First-principles data

Calculations on the reaction OH* + NH3 → NH2* + H2O (surface group's replacement) on SiO₂(101) (α-cristobalite, 4.9 single silanols/nm²) (simulation cell of area 1.63 nm²) with transition-state theory on HSE06-D3(BJ)//r2SCAN+rVV10 (remark: not checked against measurements; a higher saddle may lie on the way) yield a log10 reaction rate (s⁻¹ per free site, from the gas, 1 Torr, 100 °C) of -13.3, a log10 reaction rate (s⁻¹ per free site, from the gas, 1 Torr, 200 °C) of -10.2, a log10 reaction rate (s⁻¹ per free site, from the gas, 1 Torr, 300 °C) of -8.2, a log10 reaction rate (s⁻¹ per free site, from the gas, 1 Torr, 400 °C) of -6.7, a common logarithm of the rate coefficient in s⁻¹ for reaction from the adsorbed state at T = 100 °C of -12.1 and a common logarithm of the rate coefficient in s⁻¹ for reaction from the adsorbed state at T = 200 °C of -7.2.

With transition-state theory on RPBE//r2SCAN+rVV10, we obtain for the ligand transfer F* + SiBr(CH3)3 → Br* + SiF(CH3)3, which hands Br to a top La atom (originally bonded to 9 F) on LaF₃(0001) (cell area 1.33 nm²) (remark: r2SCAN+rVV10 missed its lab check on barriers) a log10 of the rate per empty site in s⁻¹ for gas-phase reactant at 1 Torr crossing the barrier at 150 °C of -19.4, a log10 of the rate per empty site in s⁻¹ for gas-phase reactant at 1 Torr crossing the barrier at 250 °C of -15.8 and a log10 of the rate per empty site in s⁻¹ for gas-phase reactant at 1 Torr crossing the barrier at 350 °C of -13.3.

Calculations on the etch step CHF3(g) → CHF2 (on 1 P) + F (on 1 In) (CHF3 breaking its C-F bond) on bare (110) facet of InP (cell area 1.47 nm²) with transition-state theory on rev-vdW-DF2//r2SCAN+rVV10 (remark: not checked against measurements) yield a log10 of the rate per empty site in s⁻¹ for gas-phase reactant at 1 Torr crossing the barrier at 25 °C of -14.8, a log10 of the rate per empty site in s⁻¹ for gas-phase reactant at 1 Torr crossing the barrier at 250 °C of -7.7, a log10 of the rate per empty site in s⁻¹ for gas-phase reactant at 1 Torr crossing the barrier at 600 °C of -3.6, a log10 of the unimolecular rate constant in s⁻¹ at 25 °C, adsorbed state to transition state of -8.3, a log10 of the unimolecular rate constant in s⁻¹ at 250 °C, adsorbed state to transition state of 0.2 and a log10 of the unimolecular rate constant in s⁻¹ at 600 °C, adsorbed state to transition state of 4.8.

With transition-state theory on HSE06-D3(BJ)//r2SCAN+rVV10, we obtain for the etch step (*N)2(*NH)Si(SH) + HCl(g) → (*N)2(*NH)SiCl + H2S(g) (HCl replacing SH) on NH₂/NH-terminated β-Si₃N₄(0001) (6.0 NH₂/nm², 6.0 NH/nm²) (in-plane cell area of 1.50 nm²) (remark: r2SCAN+rVV10 missed its lab check on barriers; a higher saddle may lie on the way; a lower path may exist; the saddle may be that of another motion) a log10 reaction rate (s⁻¹ per free site, from gas, 1 Torr, 250 °C) of -9.6 and a log10 reaction rate (s⁻¹ per free site, from gas, 1 Torr, 600 °C) of -4.3.

With transition-state theory on rev-vdW-DF2//r2SCAN+rVV10, we obtain for the ligand transfer F* + SiHCl(CH3)2 → Cl* + SiHF(CH3)2, which hands Cl to a top Ga atom (originally bonded to 5 F) on amorphous GaF3 (1.39 nm² cell) (remark: r2SCAN+rVV10 missed its lab check on barriers; one site of one small amorphous model) a log10 of the rate per empty site in s⁻¹ for gas-phase reactant at 1 Torr crossing the barrier at 150 °C of 2.7, a log10 of the rate per empty site in s⁻¹ for gas-phase reactant at 1 Torr crossing the barrier at 250 °C of 2.3, a log10 of the rate per empty site in s⁻¹ for gas-phase reactant at 1 Torr crossing the barrier at 350 °C of 2.0, a log10 of the unimolecular rate constant in s⁻¹ at 150 °C, adsorbed state to transition state of 9.3, a log10 of the unimolecular rate constant in s⁻¹ at 250 °C, adsorbed state to transition state of 9.9 and a log10 of the unimolecular rate constant in s⁻¹ at 350 °C, adsorbed state to transition state of 10.3.

Calculations on the reaction Si4H10(g) → Si2H5* + Si2H5* (dissociative adsorption; the two halves go to the two atoms of one dimer) at whichever two nearby dimer atoms give the lowest path (bare Si and bare Si) on clean Si(001)-2×1 (2.36 nm² cell) with transition-state theory on HSE06-D3(BJ)//r2SCAN+rVV10 (remark: r2SCAN+rVV10 missed its lab check on barriers) yield a base-10 logarithm of the per-site rate (s⁻¹, per free site) of barrier crossing from the gas at 1 Torr and 600 °C of 3.8, a base-10 logarithm of the per-site rate (s⁻¹, per free site) of barrier crossing from the gas at 1 Torr and 800 °C of 3.0, a base-10 logarithm of the per-site rate (s⁻¹, per free site) of barrier crossing from the gas at 1 Torr and 1000 °C of 2.4, a log10 of the rate coefficient in s⁻¹ for crossing the barrier out of the adsorbed state at 400 °C of 9.4, a log10 of the rate coefficient in s⁻¹ for crossing the barrier out of the adsorbed state at 600 °C of 10.0 and a log10 of the rate coefficient in s⁻¹ for crossing the barrier out of the adsorbed state at 800 °C of 10.4.

Calculations on the etch step CF4(g) → CF3 (on 1 O) + F (on 1 Sn) (CF4 breaking its C-F bond) on bare rutile SnO₂(110) slab (in-plane cell area of 1.29 nm²) with transition-state theory on HSE06-D3(BJ)//r2SCAN+rVV10 (remark: not checked against measurements; sensitive to the slab's thickness) yield a log10 reaction rate (s⁻¹ per free site, from gas, 1 Torr, 25 °C) of -28.8, a log10 reaction rate (s⁻¹ per free site, from gas, 1 Torr, 250 °C) of -15.4, a log10 reaction rate (s⁻¹ per free site, from gas, 1 Torr, 600 °C) of -8.1, a common logarithm of the rate coefficient in s⁻¹ for crossing the barrier from the adsorbed state at 25 °C of -23.3, a common logarithm of the rate coefficient in s⁻¹ for crossing the barrier from the adsorbed state at 250 °C of -8.1 and a common logarithm of the rate coefficient in s⁻¹ for crossing the barrier from the adsorbed state at 600 °C of 0.1.

Calculations on the reaction AsH3(g) → AsH2* + H* (dissociative adsorption; AsH2 goes to the Ga atom and H to the P atom) at two bonded surface atoms (bare Ga and bare P) on clean (110)-oriented GaAs surface (surface supercell of 1.35 nm²) with transition-state theory on rev-vdW-DF2//r2SCAN+rVV10 (remark: r2SCAN+rVV10 missed its lab check on barriers; the saddle may be that of another motion) yield a base-10 logarithm of the per-site rate (s⁻¹, per free site) of barrier crossing from the gas at 1 Torr and 400 °C of -0.6, a base-10 logarithm of the per-site rate (s⁻¹, per free site) of barrier crossing from the gas at 1 Torr and 550 °C of -0.1, a base-10 logarithm of the per-site rate (s⁻¹, per free site) of barrier crossing from the gas at 1 Torr and 700 °C of 0.2, a log k (base 10, s⁻¹) relative to an intermediate as the starting state, T = 400 °C of 5.2, a log k (base 10, s⁻¹) relative to an intermediate as the starting state, T = 550 °C of 6.5 and a log k (base 10, s⁻¹) relative to an intermediate as the starting state, T = 700 °C of 7.3.

With transition-state theory on rev-vdW-DF2//r2SCAN+rVV10, we obtain for the etch step PF3(g) → F (on 1 Ti) + PF2 (on 1 O and 1 Ti) (PF3 breaking its P-F bond) on adsorbate-free, TiO₂-terminated (001) slab of tetragonal SrTiO₃ (cell area 1.21 nm²) (remark: not checked against measurements) a log10 of the rate per empty site in s⁻¹ for gas-phase reactant at 1 Torr crossing the barrier at 250 °C of 4.4 and a log10 of the rate per empty site in s⁻¹ for gas-phase reactant at 1 Torr crossing the barrier at 600 °C of 3.1.

With transition-state theory on ωB97M-V//r2SCAN+rVV10, we obtain for the reaction Si2H6(g) → SiH3* + SiH3* (dissociative adsorption; SiH3 goes to the Ga atom and SiH3 to the As atom) at two top atoms that face each other across a trough (bare Ga and bare As) on clean (110)-oriented GaAs surface (surface supercell of 1.35 nm²) (remark: r2SCAN+rVV10 missed its lab check on barriers) a base-10 logarithm of the per-site rate (s⁻¹, per free site) of barrier crossing from the gas at 1 Torr and 400 °C of -6.8, a base-10 logarithm of the per-site rate (s⁻¹, per free site) of barrier crossing from the gas at 1 Torr and 550 °C of -5.2, a base-10 logarithm of the per-site rate (s⁻¹, per free site) of barrier crossing from the gas at 1 Torr and 700 °C of -4.2, a log10 of the rate coefficient in s⁻¹ for crossing the barrier out of the adsorbed state at 400 °C of -0.6, a log10 of the rate coefficient in s⁻¹ for crossing the barrier out of the adsorbed state at 550 °C of 1.7 and a log10 of the rate coefficient in s⁻¹ for crossing the barrier out of the adsorbed state at 700 °C of 3.3.

Calculations on the etch step CH2F2(g) → CH2F (on 1 O and 1 Zr) + F (on 2 Zr), with the surface's Zr-O parted (CH2F2 breaking its C-F bond) on bare monoclinic ZrO2(001) (1.07 nm² cell) with transition-state theory on r2SCAN+rVV10 (remark: not checked against measurements; the surface is metastable, as it has a lower form) yield a log10 of the rate per empty site in s⁻¹ for gas-phase reactant at 1 Torr crossing the barrier at 250 °C of -2.1, a log10 of the rate per empty site in s⁻¹ for gas-phase reactant at 1 Torr crossing the barrier at 600 °C of -0.5, a log10 of the unimolecular rate constant in s⁻¹ at 25 °C, adsorbed state to transition state of -5.9, a log10 of the unimolecular rate constant in s⁻¹ at 250 °C, adsorbed state to transition state of 2.0 and a log10 of the unimolecular rate constant in s⁻¹ at 600 °C, adsorbed state to transition state of 6.2.

Calculations on the etch step CF4(g) → CF3 (near the surface, with no covalent bond to it) + F (on 1 Ti) (CF4 breaking its C-F bond) on bare (100) facet of TiC (cell area 1.21 nm²) with transition-state theory on r2SCAN+rVV10 (remark: not checked against measurements) yield a log10 of the rate per empty site in s⁻¹ for gas-phase reactant at 1 Torr crossing the barrier at 25 °C of -21.1, a log10 of the rate per empty site in s⁻¹ for gas-phase reactant at 1 Torr crossing the barrier at 250 °C of -10.4, a log10 of the rate per empty site in s⁻¹ for gas-phase reactant at 1 Torr crossing the barrier at 600 °C of -4.4, a log10 of the unimolecular rate constant in s⁻¹ at 25 °C, adsorbed state to transition state of -15.0, a log10 of the unimolecular rate constant in s⁻¹ at 250 °C, adsorbed state to transition state of -2.8 and a log10 of the unimolecular rate constant in s⁻¹ at 600 °C, adsorbed state to transition state of 3.8.

Calculations on the reaction Al(CH3)3(g) + H* → Al(CH3)2* + CH4(g) (exchange with a surface group; the two bonds swap partners) at a surface Si atom on SiC (4H polytype, (11-20) face, H-covered) (simulation cell of area 1.07 nm²) with transition-state theory on rev-vdW-DF2//r2SCAN+rVV10 (remark: not checked against measurements) yield a log10 reaction rate (s⁻¹ per free site, from the gas, 1 Torr, 1100 °C) of -2.7, a log10 reaction rate (s⁻¹ per free site, from the gas, 1 Torr, 1350 °C) of -2.0, a log10 reaction rate (s⁻¹ per free site, from the gas, 1 Torr, 1600 °C) of -1.5, a common logarithm of the rate coefficient in s⁻¹ for reaction from the adsorbed state at T = 1100 °C of 6.6, a common logarithm of the rate coefficient in s⁻¹ for reaction from the adsorbed state at T = 1350 °C of 7.5 and a common logarithm of the rate coefficient in s⁻¹ for reaction from the adsorbed state at T = 1600 °C of 8.2.

With transition-state theory on RPBE//r2SCAN+rVV10, we obtain for the reaction H2 → H* + H* (dissociative adsorption) on clean Ag(111) (surface supercell of 1.15 nm²) (remark: r2SCAN+rVV10 missed its lab check on barriers) a base-10 logarithm of the per-site rate (s⁻¹, per free site) of barrier crossing from the gas at 1 Torr and 100 °C of -14.2, a base-10 logarithm of the per-site rate (s⁻¹, per free site) of barrier crossing from the gas at 1 Torr and 200 °C of -10.3, a base-10 logarithm of the per-site rate (s⁻¹, per free site) of barrier crossing from the gas at 1 Torr and 300 °C of -7.8 and a base-10 logarithm of the per-site rate (s⁻¹, per free site) of barrier crossing from the gas at 1 Torr and 400 °C of -5.9.

With transition-state theory on rev-vdW-DF2//r2SCAN+rVV10, we obtain for the reaction AlCl3(g) + H* → AlCl2* + HCl(g) (exchange with a surface group; the molecule's Cl atom bonds to the surface group's H atom, and the rest of the molecule stays on the surface) at a surface In atom on H-terminated InN(0001) (0.75 ML H coverage, 1.30 nm² surface cell) (remark: not checked against measurements) a base-10 logarithm of the per-site rate (s⁻¹, per free site) of barrier crossing from the gas at 1 Torr and 400 °C of 0.0, a base-10 logarithm of the per-site rate (s⁻¹, per free site) of barrier crossing from the gas at 1 Torr and 550 °C of 0.3, a base-10 logarithm of the per-site rate (s⁻¹, per free site) of barrier crossing from the gas at 1 Torr and 700 °C of 0.5, a log10 of the rate coefficient in s⁻¹ for crossing the barrier out of the adsorbed state at 400 °C of 1.2, a log10 of the rate coefficient in s⁻¹ for crossing the barrier out of the adsorbed state at 550 °C of 3.3 and a log10 of the rate coefficient in s⁻¹ for crossing the barrier out of the adsorbed state at 700 °C of 4.8.

Calculations on the reaction NH3(g) + C2H5* → NH2* + C2H6(g) (exchange with a surface group; the molecule's H atom bonds to the surface group's C atom, and the rest of the molecule stays on the surface) at a surface Al atom on otherwise clean AlN(10-10) (a neighbouring N bears H, 1.23 nm² cell) with transition-state theory on HSE06-D3(BJ)//r2SCAN+rVV10 (remark: not checked against measurements) yield a log10 reaction rate (s⁻¹ per free site, from the gas, 1 Torr, 1100 °C) of 4.0, a log10 reaction rate (s⁻¹ per free site, from the gas, 1 Torr, 1350 °C) of 3.8, a log10 reaction rate (s⁻¹ per free site, from the gas, 1 Torr, 1600 °C) of 3.8, a common logarithm of the rate coefficient in s⁻¹ for reaction from the adsorbed state at T = 1100 °C of 7.4, a common logarithm of the rate coefficient in s⁻¹ for reaction from the adsorbed state at T = 1350 °C of 8.3 and a common logarithm of the rate coefficient in s⁻¹ for reaction from the adsorbed state at T = 1600 °C of 9.0.

With transition-state theory on r2SCAN+rVV10, we obtain for the reaction Ga(CH3)3(g) + H* → Ga(CH3)2* + CH4(g) (exchange with a surface group; the two bonds swap partners) at a surface Ge atom next to Ge on H-covered Si(001)-2×1 (2.36 nm² cell) (remark: not checked against measurements) a log10 reaction rate (s⁻¹ per free site, from the gas, 1 Torr, 400 °C) of -2.2, a log10 reaction rate (s⁻¹ per free site, from the gas, 1 Torr, 600 °C) of -1.3, a log10 reaction rate (s⁻¹ per free site, from the gas, 1 Torr, 800 °C) of -0.8, a log10 reaction rate (s⁻¹ per free site, from the gas, 1 Torr, 1000 °C) of -0.3, a common logarithm of the rate coefficient in s⁻¹ for reaction from the adsorbed state at T = 400 °C of 5.6 and a common logarithm of the rate coefficient in s⁻¹ for reaction from the adsorbed state at T = 600 °C of 7.0.

Calculations on the reaction GeH3SiH3(g) → GeH2SiH3* + H* (dissociative adsorption) at two bonded surface atoms (bare Ge and bare Ge) on Ge(110) surface with its remaining dangling bonds terminated by H (surface supercell of 1.36 nm²) with transition-state theory on HSE06-D3(BJ)//r2SCAN+rVV10 (remark: r2SCAN+rVV10 missed its lab check on barriers) yield a base-10 logarithm of the per-site rate (s⁻¹, per free site) of barrier crossing from the gas at 1 Torr and 300 °C of 0.3, a base-10 logarithm of the per-site rate (s⁻¹, per free site) of barrier crossing from the gas at 1 Torr and 400 °C of 0.5, a base-10 logarithm of the per-site rate (s⁻¹, per free site) of barrier crossing from the gas at 1 Torr and 500 °C of 0.7, a log10 of the rate coefficient in s⁻¹ for crossing the barrier out of the adsorbed state at 300 °C of 6.3, a log10 of the rate coefficient in s⁻¹ for crossing the barrier out of the adsorbed state at 400 °C of 7.2 and a log10 of the rate coefficient in s⁻¹ for crossing the barrier out of the adsorbed state at 500 °C of 7.9.

With transition-state theory on RPBE//r2SCAN+rVV10, we obtain for the ligand transfer F* + Zn(CH3)2 → CH3* + ZnF(CH3), which hands CH3 to a top Al atom (originally bonded to 2 O and 2 F) on am-Al₂O₃ with 7.2 F per nm² of surface (cell area 1.11 nm²) (remark: r2SCAN+rVV10 missed its lab check on barriers; one patch of a glass that a learned potential made; the surface is metastable, as it has a lower form) a log10 of the rate per empty site in s⁻¹ for gas-phase reactant at 1 Torr crossing the barrier at 150 °C of -8.1, a log10 of the rate per empty site in s⁻¹ for gas-phase reactant at 1 Torr crossing the barrier at 250 °C of -6.3 and a log10 of the rate per empty site in s⁻¹ for gas-phase reactant at 1 Torr crossing the barrier at 350 °C of -5.1.

Calculations on the reaction O-H* + Si2H6 → O-SiH3* + SiH4 (first ligand exchange) on hydroxylated monoclinic HfO2(-111), with 2.3 terminal OH and 2.3 bridging OH per nm² (1.31 nm² cell) with transition-state theory on HSE06-D3(BJ)//r2SCAN+rVV10 (remark: r2SCAN+rVV10 missed its lab check on barriers) yield a log10 reaction rate (s⁻¹ per free site, from the gas, 1 Torr, 100 °C) of 1.5, a log10 reaction rate (s⁻¹ per free site, from the gas, 1 Torr, 200 °C) of 1.4, a log10 reaction rate (s⁻¹ per free site, from the gas, 1 Torr, 300 °C) of 1.3, a log10 reaction rate (s⁻¹ per free site, from the gas, 1 Torr, 400 °C) of 1.2, a common logarithm of the rate coefficient in s⁻¹ for reaction from the adsorbed state at T = 100 °C of 2.0 and a common logarithm of the rate coefficient in s⁻¹ for reaction from the adsorbed state at T = 200 °C of 4.1.

Calculations on the etch step CF4(g) → CF (on 3 Ta) + 3 F (each on 3 Ta) (CF4 breaking its C-F bond) on clean Ta(110) (cell area 1.23 nm²) with transition-state theory on rev-vdW-DF2//r2SCAN+rVV10 (remark: not checked against measurements) yield a log10 of the rate per empty site in s⁻¹ for gas-phase reactant at 1 Torr crossing the barrier at 25 °C of -10.2, a log10 of the rate per empty site in s⁻¹ for gas-phase reactant at 1 Torr crossing the barrier at 250 °C of -4.3, a log10 of the rate per empty site in s⁻¹ for gas-phase reactant at 1 Torr crossing the barrier at 600 °C of -1.0 and a log10 of the unimolecular rate constant in s⁻¹ at 25 °C, adsorbed state to transition state of -1.7.

With transition-state theory on RPBE//r2SCAN+rVV10, we obtain for the reaction H2O → OH* + H* (dissociative adsorption) on ML h-BN (simulation cell of area 1.35 nm²) (remark: r2SCAN+rVV10 missed its lab check on barriers) a log10 reaction rate (s⁻¹ per free site, from the gas, 1 Torr, 100 °C) of -21.0, a log10 reaction rate (s⁻¹ per free site, from the gas, 1 Torr, 200 °C) of -16.2, a log10 reaction rate (s⁻¹ per free site, from the gas, 1 Torr, 300 °C) of -13.1 and a log10 reaction rate (s⁻¹ per free site, from the gas, 1 Torr, 400 °C) of -10.9.

With transition-state theory on r2SCAN+rVV10, we obtain for the reaction SiH3(g) + H* → SiH4(g) (abstraction by a radical) at a surface C atom on H-covered (111) surface of diamond (surface supercell of 0.88 nm²) (remark: this method missed its lab check on barriers) a base-10 logarithm of the per-site rate (s⁻¹, per free site) of barrier crossing from the gas at 1 Torr and 700 °C of 2.6, a base-10 logarithm of the per-site rate (s⁻¹, per free site) of barrier crossing from the gas at 1 Torr and 900 °C of 3.0 and a base-10 logarithm of the per-site rate (s⁻¹, per free site) of barrier crossing from the gas at 1 Torr and 1100 °C of 3.4.

With transition-state theory on rev-vdW-DF2//r2SCAN+rVV10, we obtain for the reaction N2H4(g) + H* → N2H3* + H2(g) (exchange with a surface group; the molecule's H atom bonds to the surface group's H atom, and the rest of the molecule stays on the surface) at a surface Ga atom on GaN(11-20) slab, otherwise clean (simulation cell of area 1.14 nm²) (remark: not checked against measurements) a log10 reaction rate (s⁻¹ per free site, from the gas, 1 Torr, 700 °C) of 2.8, a log10 reaction rate (s⁻¹ per free site, from the gas, 1 Torr, 900 °C) of 2.6, a log10 reaction rate (s⁻¹ per free site, from the gas, 1 Torr, 1100 °C) of 2.5, a common logarithm of the rate coefficient in s⁻¹ for reaction from the adsorbed state at T = 700 °C of 5.3, a common logarithm of the rate coefficient in s⁻¹ for reaction from the adsorbed state at T = 900 °C of 6.6 and a common logarithm of the rate coefficient in s⁻¹ for reaction from the adsorbed state at T = 1100 °C of 7.5.

Calculations on the ligand transfer F* + HBr → Br* + HF, which hands Br to a top Hf atom (originally bonded to 6 F) on amorphous HfF4 (1.39 nm² cell) with transition-state theory on r2SCAN+rVV10 (remark: this method missed its lab check on barriers; one site of one small amorphous model; the products lie above the transition state) yield a log10 of the rate per empty site in s⁻¹ for gas-phase reactant at 1 Torr crossing the barrier at 150 °C of 4.1, a log10 of the rate per empty site in s⁻¹ for gas-phase reactant at 1 Torr crossing the barrier at 250 °C of 3.8, a log10 of the rate per empty site in s⁻¹ for gas-phase reactant at 1 Torr crossing the barrier at 350 °C of 3.5, a log10 of the unimolecular rate constant in s⁻¹ at 150 °C, adsorbed state to transition state of 9.1, a log10 of the unimolecular rate constant in s⁻¹ at 250 °C, adsorbed state to transition state of 9.8 and a log10 of the unimolecular rate constant in s⁻¹ at 350 °C, adsorbed state to transition state of 10.3.

With transition-state theory on RPBE//r2SCAN+rVV10, we obtain for the ligand transfer F* + SiBr4 → Br* + SiFBr3, which hands Br to a top Al atom (originally bonded to 5 F) on α-AlF₃(01-12), 5c site (cell area 1.92 nm²) (remark: r2SCAN+rVV10 missed its lab check on barriers) a log10 of the rate per empty site in s⁻¹ for gas-phase reactant at 1 Torr crossing the barrier at 150 °C of -15.9, a log10 of the rate per empty site in s⁻¹ for gas-phase reactant at 1 Torr crossing the barrier at 250 °C of -12.9 and a log10 of the rate per empty site in s⁻¹ for gas-phase reactant at 1 Torr crossing the barrier at 350 °C of -10.8.

Calculations on the etch step CH3Cl(g) → CH3 (on 1 As) + Cl (on 1 In) (CH3Cl breaking its C-Cl bond) on unpassivated In₀.₅Ga₀.₅As(110) surface (in-plane cell area of 1.46 nm²) with transition-state theory on HSE06-D3(BJ)//r2SCAN+rVV10 (remark: not checked against measurements; the alloy is an ordered stand-in) yield a log10 reaction rate (s⁻¹ per free site, from gas, 1 Torr, 25 °C) of -0.9, a log10 reaction rate (s⁻¹ per free site, from gas, 1 Torr, 250 °C) of 0.4, a log10 reaction rate (s⁻¹ per free site, from gas, 1 Torr, 600 °C) of 1.3, a common logarithm of the rate coefficient in s⁻¹ for crossing the barrier from the adsorbed state at 25 °C of -0.4, a common logarithm of the rate coefficient in s⁻¹ for crossing the barrier from the adsorbed state at 250 °C of 4.9 and a common logarithm of the rate coefficient in s⁻¹ for crossing the barrier from the adsorbed state at 600 °C of 7.7.

Calculations on the ligand transfer F* + AlCl(CH3)2 → CH3* + AlFCl(CH3), which hands CH3 to a top Ti atom (originally bonded to 4 O and 2 F) on anatase TiO₂(101) covered with 10.3 F per nm² (cell area 1.16 nm²) with transition-state theory on r2SCAN+rVV10 (remark: this method missed its lab check on barriers; a higher saddle may lie on the way; the path was followed in a higher electronic state; the products lie above the transition state) yield a log10 of the rate per empty site in s⁻¹ for gas-phase reactant at 1 Torr crossing the barrier at 150 °C of 0.3, a log10 of the rate per empty site in s⁻¹ for gas-phase reactant at 1 Torr crossing the barrier at 250 °C of 0.1 and a log10 of the rate per empty site in s⁻¹ for gas-phase reactant at 1 Torr crossing the barrier at 350 °C of -0.1.

Calculations on the etch step CH3Cl(g) → CH3 (on 1 As) + Cl (on 1 In) (CH3Cl breaking its C-Cl bond) on unpassivated InAs(110) surface (in-plane cell area of 1.57 nm²) with transition-state theory on RPBE//r2SCAN+rVV10 (remark: not checked against measurements) yield a log10 reaction rate (s⁻¹ per free site, from gas, 1 Torr, 25 °C) of -11.0, a log10 reaction rate (s⁻¹ per free site, from gas, 1 Torr, 250 °C) of -5.3 and a log10 reaction rate (s⁻¹ per free site, from gas, 1 Torr, 600 °C) of -2.1.

With transition-state theory on RPBE//r2SCAN+rVV10, we obtain for the reaction Al(CH3)3(g) → Al(CH3)2* + CH3* (dissociative adsorption; Al(CH3)2 goes to the Sb atom and CH3 to the In atom) at two bonded surface atoms (bare In and bare Sb) on clean (110)-oriented InSb surface (surface supercell of 1.80 nm²) (remark: r2SCAN+rVV10 missed its lab check on barriers) a base-10 logarithm of the per-site rate (s⁻¹, per free site) of barrier crossing from the gas at 1 Torr and 300 °C of -5.0, a base-10 logarithm of the per-site rate (s⁻¹, per free site) of barrier crossing from the gas at 1 Torr and 400 °C of -4.2 and a base-10 logarithm of the per-site rate (s⁻¹, per free site) of barrier crossing from the gas at 1 Torr and 500 °C of -3.6.

Calculations on the reaction O-SnBr3* + H2O → O-SnBr2(OH)* + HBr (co-reactant's ligand exchange; following O-H* + SnBr4 → O-SnBr3* + HBr; the grafted Sn is bonded to three O of the surface) on amorphous InGaZnO₄ with 6.9 OH/nm² (surface supercell of 1.16 nm²) with transition-state theory on RPBE//r2SCAN+rVV10 (remark: r2SCAN+rVV10 missed its lab check on barriers; a lower path may exist; one patch of a glass that a learned potential made; other bonds change too; the barrier may be largely the molecule's release from another site; the saddle may be that of another motion; this method's largest rise lies between other states) yield a base-10 logarithm of the per-site rate (s⁻¹, per free site) of barrier crossing from the gas at 1 Torr and 200 °C of -4.7, a base-10 logarithm of the per-site rate (s⁻¹, per free site) of barrier crossing from the gas at 1 Torr and 300 °C of -3.4, a base-10 logarithm of the per-site rate (s⁻¹, per free site) of barrier crossing from the gas at 1 Torr and 400 °C of -2.4, a log10 of the rate coefficient in s⁻¹ for crossing the barrier out of the adsorbed state at 100 °C of -3.4, a log10 of the rate coefficient in s⁻¹ for crossing the barrier out of the adsorbed state at 200 °C of 0.2 and a log10 of the rate coefficient in s⁻¹ for crossing the barrier out of the adsorbed state at 300 °C of 2.5.

With transition-state theory on RPBE//r2SCAN+rVV10, we obtain for the etch step CF4(g) → CF2 (on 1 W) + 2 F (each on 1 W) (CF4 breaking its C-F bond) on bare W(110) (1.13 nm² cell) (remark: not checked against measurements) a log10 of the rate per empty site in s⁻¹ for gas-phase reactant at 1 Torr crossing the barrier at 25 °C of -20.4, a log10 of the rate per empty site in s⁻¹ for gas-phase reactant at 1 Torr crossing the barrier at 250 °C of -10.0 and a log10 of the rate per empty site in s⁻¹ for gas-phase reactant at 1 Torr crossing the barrier at 600 °C of -4.2.